Computed values

a freestanding (110)-oriented HfO₂ thin film 8 cation layers thick, cut from the ferroelectric orthorhombic Pca2_1 phase (bulk P along [001], H₂O surface density of 2 per 36 Å² on each of the two faces) was studied in r²SCAN+rVV10 (remark: the same calculation in HSE06 missed its lab check; sensitive to the arrangement of H; the k-mesh can miss a band edge), where its ionisation energy (from the bulk band edge, mean of both faces) equals 6.76 eV.